Computed values

At the B2GP-PLYP-D3(BJ)//ωB97X-D3(BJ) level, the gas-phase dissociative electron attachment e⁻ + NbOCl → NbO⁻ + Cl (remark: not checked against measurements; spin-contaminated) shows a thermochemical threshold energy at 0 K of 3.48 eV.

According to B2GP-PLYP-D3(BJ)//ωB97X-D3(BJ), the gas-phase ion-pair formation e⁻ + TeH(NMe2) → TeH⁻ + NMe2⁺ + e⁻ (remark: not checked against measurements; a ground state's spin is unsure; the ion is taken intact, though it has a lower isomer) has a thermochemical threshold energy at 0 K of 8.54 eV.

At the PBE0-D3(BJ)//ωB97X-D3(BJ) level, dissociative electron capture by gaseous TeHF to give TeF + H⁻ (remark: not checked against measurements) shows a thermochemical threshold energy at 0 K of 1.98 eV.

According to B2GP-PLYP-D3(BJ)//ωB97X-D3(BJ), the gas-phase dissociative electron attachment e⁻ + InH2(NHMe) → InH(NHMe) + H⁻ (remark: not checked against measurements) has a thermochemical threshold energy at 0 K of 2.46 eV.